Calculated properties

1. single Mo adatom on the Cu(100) surface: GGA-PBEsol (remark: the same calculation in r2SCAN+rVV10 missed its lab check on barriers) surface migration energy by the hopping mechanism, easiest direction 0.580 eV, surface exchange barrier 0.758 eV
2. single Cu atom adsorbed on Ru(0001) with a monolayer of H in the fcc hollow sites: RPBE (remark: the same calculation in r2SCAN+rVV10 missed its lab check on barriers) surface migration energy by the hopping mechanism, easiest direction 0.242 eV
3. adsorbed Ni monomer on two Ni monolayers grown pseudomorphically on Co(0001): r²SCAN+rVV10 (remark: not checked against measurements; the added element's arrangement is assumed) surface migration energy by the hopping mechanism, easiest direction 0.106 eV
4. one Co atom adsorbed on the Mo(110) slab with an applied equibiaxial tensile strain of 3%: r²SCAN+rVV10 (remark: not checked against measurements; functionals disagree on its spin) surface migration energy by the hopping mechanism, easiest direction 0.416 eV